Calculated properties

NbK₂Cl₂Br₄ [C2/m, no. 12] by PET-OMAD-S (machine-learned potential) → ΔEf -1.48 eV/atom
Al₂CrNb₃C₂ [P3m1, no. 156], zinc atom occupying an aluminum lattice site (15-fold site), substituted fraction x = 1/8 by HSE06 → ΔE_sub 0.66 eV